formula	symmetry	system	functional	remark	result
NiTe2	Pnnm	-	PET-OMat-S (machine-learned potential)	without LO-TO splitting	ω<sub>max</sub>(Γ) 192 cm^-1
Al<sub>2</sub>Cs<sub>2</sub>P<sub>2</sub>S	C2/m, no. 12	+2% (001) biaxial strain	HSE06 hybrid DFT	-	longest Cs bond length in the first coordination shell 3.381 angstrom; (001) out-of-plane strain -1.306 %
RhMnSrAs<sub>2</sub>	F222, no. 22	-	r2SCAN meta-GGA	-	polycrystalline transverse sound velocity 2.064 km s⁻¹; θ<sub>D</sub>^el 252.0 K
Zr2TaSiC4	P3m1	-	MACE-MPA-0 (machine-learned potential)	-	lowest zone-centre optic mode frequency (negative when imaginary) 62.14 cm^-1
GeC (germanium carbide)	P-6m2, no. 187	-1% (0001) biaxial strain	HSE06 hybrid DFT	-	calculated min. direct gap 2.637 eV
W3MoS4O4	Pm	-3% uniaxial strain along [100]	optB88-vdW	-	V/N 15 Å^3/atom
Hf<sub>2</sub>CSn	R-3m, no. 166	-	optB86b-vdW	-	formation energy from the elements -0.8 eV/atom
Al<sub>3</sub>In<sub>2</sub>As<sub>2</sub>Sb<sub>3</sub>	R3m, no. 160	-	GGA-PBEsol	-	lowest zone-centre optic mode frequency (negative when imaginary) 29.89 cm^-1
Sc3PdN	I4/mcm	on the lattice of Sc3PdO	HISS	-	density of states N(E) averaged over approximately E<sub>F</sub> ± 0.2 eV 0.640 states/eV per atom
CsOsF6	R-3	-	r2SCANh	-	V/N 18 Å^3/atom
Ga<sub>2</sub>AuZnBa	Imm2, no. 44	-	r2SCAN meta-GGA	-	electron-phonon coupling constant λ 0.626; electron mean free path at 300 K 5.813 nm
In2Ga3P4Sb	R3m	+0.8% biaxial strain in the (0001) plane	PBE0	-	calculated min. direct gap 0.970 eV; strain energy 1.471 meV atom⁻¹; mean in-plane stress σ<sub>∥</sub> (positive = tensile) 1.224 GPa
Sc2NiPd	P4/mmm	-	HISS	-	lowest zone-centre optic mode frequency (negative when imaginary) 110.9 cm^-1
TiZr<sub>2</sub>SiO<sub>8</sub>	Imm2, no. 44	-	MACE-MPA-0 (machine-learned potential)	-	formation energy from the elements -3.1 eV/atom
Al<sub>3</sub>As<sub>2</sub>N	Cmc2<sub>1</sub>, no. 36	-	r2SCAN meta-GGA	-	formation energy from the elements -0.8 eV/atom
BiCaSe<sub>3</sub>	C2/m, no. 12	-	r2SCAN meta-GGA	without LO-TO splitting	ω<sub>max</sub>(Γ) 214 cm^-1
LiCsSe	P4/nmm, no. 129	-	rev-vdW-DF2	without LO-TO splitting	ω<sub>max</sub>(Γ) 345 cm^-1
PdCuAs	P4/nmm, no. 129	-	SOGGA11	-	formation energy from the elements -0.2 eV/atom
SBr	Aea2, no. 41	at p = 6 GPa	PBEsol+D3	-	lowest zone-centre optic mode frequency (negative when imaginary) 57.59 cm^-1
SnTiZrSe<sub>6</sub>	P3m1, no. 156	+1.5% uniaxial strain parallel to [0001]	GAM	doubtful: the gap is so narrow that the bands may be crossed or inverted	calculated bandgap energy 0.1 eV
Zr<sub>4</sub>Pt<sub>4</sub>PbGeSn<sub>2</sub>	Cm, no. 8	-	r2SCAN meta-GGA	-	formation energy from the elements -1.1 eV/atom
AlMg<sub>2</sub>Y<sub>3</sub>	P4/mmm, no. 123	constrained to the Y<sub>3</sub>Ag<sub>2</sub>Al lattice	SCAN	-	density of states N(E) averaged over approximately E<sub>F</sub> ± 0.2 eV 0.844 states/eV per atom
Ni<sub>2</sub>V<sub>3</sub>	I4/mmm, no. 139	[001] axis strained by +2%, remaining dimensions unchanged	r2SCAN meta-GGA	-	mean distance to the closest neighbouring atom 2.501 angstrom; minimum first-shell coordination distance d<sub>min</sub> of Ni 2.501 angstrom; longest Ni bond length in the first coordination shell 2.611 angstrom
tetragonal BeHgZn2Te4	No. 82	-	DD-r2SCANH	-	calculated bandgap energy 2.1 eV